Computed values

Q: What does DD-PBE0 give for a-InGaZnO (In:Ga:Zn = 5:1:3) with one O atom replaced by N (O site with Zn–O = 2.06 Å and In–O = 2.09, 2.12, 2.46 Å before defect formation) (remark: a learned potential made the glass; not checked against measurements, and a related check on crystals missed; a single hole may be bound too weakly; one site in one model)?
A: The effective correlation energy U is 0.34 eV.

Task: estimate the RPBE//rev-vdW-DF2 result for the RuF dissociation step (RuF(a) → Ru(a) + F(a)) on Ru(0001) with an existing oxygen adlayer of 11.8 atoms/nm² (1.02 nm² of surface per periodic cell) (remark: the products may have a lower form, or attract; the top lies below the separated reactants or products).
Answer: reverse activation barrier from the separately adsorbed products -0.19 eV

Q: What does r2SCAN give for an In atom (neighbours O at 2.01, 2.06, 2.09, 2.27 and 2.54 Å; nearest metal Ga at 3.30 Å; 3.92 Å from the defect) at an O vacancy holding one H (charge 0; as H on metal; the missing O was bonded to 1 In and 2 Ga; nearest metals In at 1.6 Å, Ga at 2.0 Å, Ga at 2.7 Å, Ga at 3.5 Å and In at 3.7 Å) in amorphous In-Ga-O with In:Ga = 1:1 (remark: a learned potential made the glass; this form is never the stable one in HSE06)?
A: The net s spin on the atom (in its PAW sphere) is 0.002 electrons, the net p spin on the atom (in its PAW sphere) is 0.001 electrons and the net d spin on the atom (in its PAW sphere) is 0.001 electrons.

Q: What does LDA on r²SCAN+rVV10 geometries give for an isolated slab with 8 metal-atom layers built from bulk P42/nmc HfO2 in the (001) orientation (indexing cell: 3.6 × 3.6 × 5.2 Å, in-plane lattice: relaxed, reference area: as cut, surfaces: bare) (remark: not checked against measurements; the film left that phase as it relaxed, and what it became depends on the search)?
A: The excess energy per surface area (mean of both faces, relative to the crystal) is 1.156 J/m², the energy relative to the bulk monoclinic (P21/c) phase is 343.9 meV per cation and the magnitude of the difference between its faces' vacuum levels is 0.00 eV.

Q: What does r²SCAN+rVV10//rev-vdW-DF2 give for ZnBr2 (I41/acd) (remark: not checked against measurements)?
A: The harmonic enthalpy of formation at 298 K (from solid Zn and Br2 gas at 1 bar) is -1.207 eV/atom.

Q: What does r²SCAN+rVV10 give for ZrO2 (polar orthorhombic Pca2₁) doped with Y on 6.25% of the cation sublattice and charge-balanced by vacancies on 1.56% of O sites ((111) film, 0% epitaxial strain, one Zr30Y2O63 SQS supercell)?
A: The mean Born effective charge of Y is 3.99 e, the mean Born effective charge of Zr is 5.34 e and the mean Born effective charge of O is -2.67 e.

Q: What does r²SCAN-D4//ωB97X-D3(BJ) give for the gas-phase ion-pair formation e⁻ + SiF(OMe)2 → SiF(OMe)⁻ + OCH3⁺ (rearranged) + e⁻ (remark: not checked against measurements)?
A: The thermochemical threshold energy at 0 K is 10.16 eV.

Task: estimate the HSE06 result for an adatom of Mo on free-standing monolayer 2H-MoTe2 (remark: the same atoms are lower as another defect; may be a broken-symmetry spin state; such sites, shapes and spins missed their lab check).
Answer: net spin moment (charge -1) 5 μB

Task: estimate the PBEsol ΔSCF on r²SCAN+rVV10 geometries result for a surface Cu atom (bonded to 9 Cu, and to Al of the adsorbate; 0.1 Å above the adsorbate-free surface's top heavy atom; one of 2 alike) beside intact adsorbed AlBr3 on uncovered (111) face of copper (at a coverage of 1.14/nm²) (remark: its lab check passed, but had no case like this).
Answer: core-level Cu 2p3/2 binding energy (from the Fermi level, calibrated to one measured line) 932.76 eV and core-level Cu 2p3/2 binding-energy shift (relative to the substrate's own line) -0.05 eV

Q: What does B2GP-PLYP-D3(BJ)//ωB97X-D3(BJ) give for the dissociation of an isolated CHClBr2 molecule into CClBr2 and H⁻ upon capture of a free electron (remark: not checked against measurements)?
A: The thermochemical threshold energy at 0 K is 3.36 eV.

Q: What does ωB97M-V//ωB97X-D3(BJ) give for gaseous Ni(CO) (name: carbonylnickel) (remark: not checked against measurements; may be wrong, to judge by measurements)?
A: The adiabatic electron affinity is 0.38 eV.

Task: estimate the r²SCAN-D4//ωB97X-D3(BJ) result for the process SF4Br(g) + e⁻ → SF3Br(g) + F⁺(g) + 2e⁻ (remark: not checked against measurements; a species has a lower, rearranged form; the neutral has a lower form).
Answer: thermochemical threshold energy at 0 K 19.33 eV